Calculated properties

[r²SCAN, intrinsic part, bands filled at 300 K] Nb2WO3 (P4/mmm) (remark: without its moments): spin Hall conductivity (r2SCAN) = -202 ħ/e S/cm, r²SCAN intrinsic SHC for a spin current polarized along its flow direction = 47 ħ/e S/cm
[r²SCAN, intrinsic part, bands filled at 300 K] ScSnTe (P4/nmm): spin Hall conductivity (r2SCAN) = -12 ħ/e S/cm, r²SCAN intrinsic SHC for a spin current polarized along its flow direction = 138 ħ/e S/cm
[r²SCAN, intrinsic part, bands filled at 300 K] Ta10Ga5GeC2 (Amm2): spin Hall conductivity (r2SCAN) = -1496 ħ/e S/cm, r²SCAN intrinsic SHC for a spin current polarized along its flow direction = 42 ħ/e S/cm
[r²SCAN, intrinsic part, bands filled at 300 K] HfTa2As (Cmcm): spin Hall conductivity (r2SCAN) = -664 ħ/e S/cm, r²SCAN intrinsic SHC for a spin current polarized along its flow direction = 19 ħ/e S/cm